First-principles data

| Compound | Space group | Case | Functional | Remark | Result |
|---|---|---|---|---|---|
| amorphous SiO<sub>2</sub> with 4.1 OH/nm² | - | reaction O-H* + HfCp(NMe2)3 → O-Hf(C5H5)(NMe2)2* + HNMe2 (HfCp(NMe2)3 = (cyclopentadienyl)tris(dimethylamido)hafnium) at a full inhibitor layer of 2,2,6,6-tetramethyl-3,5-heptanedione (enol) (bound by Hthd + OH* → C11H19O2* + H2O; 1.4 per nm²), 1.45 nm² supercell, gas pressure 10 Pa | transition-state theory on HSE06-D3(BJ)//r²SCAN+rVV10 | not checked against measurements; one patch of a glass that a learned potential made; the reference layer relaxed to a lower form; the slab has a lower form; with estimated vibrations | log10 of the net rate per site in s⁻¹, ignoring competing reactions (150 °C) -13.0; log10 of the net rate per site in s⁻¹, ignoring competing reactions (250 °C) -11.6; log10 of the net rate per site in s⁻¹, ignoring competing reactions (350 °C) -10.7 |
| elemental iron | No. 229 | decohesion at a (110) layer of palladium atoms substituting for iron, 4.55 Pd atoms/nm² (1 per 4 primitive surface cells), charge-neutral supercell, cleaved between atomic layers 1.97 Å apart | DFT (PBEsol) | - | largest atomic magnetic moment (at a rigid opening of 0.25 Å) 2.64 μB; largest atomic magnetic moment (at a rigid opening of 0.45 Å) 2.70 μB; largest atomic magnetic moment (at a rigid opening of 0.55 Å) 2.71 μB; largest atomic magnetic moment (at a rigid opening of 0.65 Å) 2.72 μB; largest atomic magnetic moment (at a rigid opening of 0.9 Å) 2.74 μB; largest atomic magnetic moment (at a rigid opening of 1.4 Å) 2.76 μB |